First-principles data

When Zr2HgC (P63/mmc) is calculated with DFT (r2SCAN), the shear modulus is 62 GPa and the Young's modulus is 159 GPa.
We ran DFT (r2SCAN) on Sc2In (P63/mmc) and found that its shear modulus is 42 GPa and its Young's modulus is 106 GPa.
When ilmenite-type SnTiO$_{3}$ is calculated with r2SCAN+rVV10, the shear modulus is 30 GPa and the Young's modulus is 73 GPa.
We ran DFT (r2SCAN) on CoPtO2 (R-3m) and found that its shear modulus is 117.8 GPa and its Young's modulus is 308 GPa.
We ran DFT (r2SCAN) on IrRhLiSb (P4/nmm, #129) (ISPIN = 1) and found that its shear modulus is 73 GPa and its Young's modulus is 193 GPa.
We ran r2SCAN+U on AcFeO3 (Pm-3m) and found that its shear modulus is 103 GPa and its Young's modulus is 261 GPa.
When Al$_{3}$Sc$_{2}$Li (R$\bar{3}$m, #166) is calculated with DFT (r2SCAN), the shear modulus is 57 GPa and the Young's modulus is 137 GPa.
We ran DFT (r2SCAN) on LaB$_{3}$O$_{6}$ (R3, #146) and found that its shear modulus is 107 GPa and its Young's modulus is 265 GPa.
When ThPt2Ge2 (P4/nmm) (no spin) is calculated with DFT (r2SCAN), the shear modulus is 45 GPa and the Young's modulus is 122 GPa.
We ran DFT (r2SCAN) on Be2C (Fm-3m) and found that its shear modulus is 242.7 GPa and its Young's modulus is 523 GPa. Measurements on Be2C (Fm-3m) find a Young's modulus of 314.4 GPa (CaF2 type).
When TiEu$_{2}$BaO$_{5}$ (Immm, #71) is calculated with DFT (r2SCAN), the shear modulus is 64 GPa and the Young's modulus is 165 GPa.
When Ba2P2Se6 (P21/c) is calculated with r2SCAN+rVV10, the shear modulus is 13 GPa and the Young's modulus is 34 GPa.
When Na$_{2}$BeC$_{2}$O$_{6}$ (P$\bar{1}$, #2) is calculated with r2SCAN+rVV10, the shear modulus is 17 GPa and the Young's modulus is 42 GPa.
We ran DFT (r2SCAN) on Tl$_{2}$Au (I4/mcm, #140) and found that its shear modulus is 8 GPa and its Young's modulus is 22 GPa.
We ran DFT (r2SCAN) on Sn$_{4}$Co$_{3}$Ta$_{4}$ (P$\bar{4}$3m, #215) and found that its shear modulus is 80 GPa and its Young's modulus is 205 GPa.
When HgPd4Te3 (Imm2) is calculated with DFT (r2SCAN), the shear modulus is 23 GPa and the Young's modulus is 65 GPa.
We ran DFT (r2SCAN) on Os$_{3}$As$_{2}$P$_{4}$ (Pmn2$_{1}$, #31) and found that its shear modulus is 157 GPa and its Young's modulus is 375 GPa.
When Co$_{3}$Si (P6$_{3}$/mmc, #194) is calculated with DFT (r2SCAN), the shear modulus is 78 GPa and the Young's modulus is 209 GPa.
When the thulium nickel boride TmNi₄B₄ (P4₂/nmc) is calculated with DFT (PBE), the shear modulus is 65 GPa and the Young's modulus is 176 GPa.
We ran DFT (PBE) on NaBH$_{4}$ (Cc, #9) and found that its shear modulus is 5 GPa and its Young's modulus is 13 GPa.
We ran DFT (PBE) on ReGd$_{2}$B$_{6}$ (Pmma, #51) and found that its shear modulus is 167.6 GPa and its Young's modulus is 391 GPa.
When orthorhombic CsPbBr3 (Pnma) is calculated with r2SCAN+rVV10, the shear modulus is 7 GPa and the Young's modulus is 19 GPa. Experiment gives CsPbBr3 (Pnma) a Young's modulus of 15.8 GPa.
We ran DFT (r2SCAN) on Ti6PdCd2 (I4/mmm) (no spin) and found that its shear modulus is 47 GPa and its Young's modulus is 126 GPa.
When Mg2Ti3N5 (I41/a) is calculated with DFT (r2SCAN), the shear modulus is 184 GPa and the Young's modulus is 438 GPa.
We ran DFT (r2SCAN) on WTi$_{2}$B$_{2}$P$_{2}$ (P6$_{3}$/mmc, #194) (ISPIN = 1) and found that its shear modulus is 176 GPa and its Young's modulus is 414 GPa.
We ran DFT (r2SCAN) on Au$_{2}$Gd (P6/mmm, #191) and found that its shear modulus is 16 GPa and its Young's modulus is 44 GPa.
When Re$_{4}$Nb$_{3}$TiC$_{2}$ (P4mm, #99) (ISPIN = 1) is calculated with DFT (r2SCAN), the shear modulus is 158 GPa and the Young's modulus is 401 GPa.
When Ga$_{4}$PtIr$_{3}$Y$_{2}$ (P$\bar{4}$m2, #115) is calculated with DFT (PBE), the shear modulus is 31.5 GPa and the Young's modulus is 88 GPa.
When α-SbO$_{2}$ is calculated with r2SCAN+rVV10, the shear modulus is 75.3 GPa and the Young's modulus is 184 GPa.
When Tl$_{8}$K$_{2}$Se$_{5}$ (P1, #1) is calculated with r2SCAN+rVV10, the shear modulus is 12 GPa and the Young's modulus is 30 GPa.
When ZnMgLa (P$\bar{6}$2m, #189) is calculated with DFT (PBE), the shear modulus is 21 GPa and the Young's modulus is 53 GPa.
When Mo$_{9}$H$_{11}$ (R$\bar{3}$m, #166) is calculated with DFT (r2SCAN), the shear modulus is 146 GPa and the Young's modulus is 368 GPa.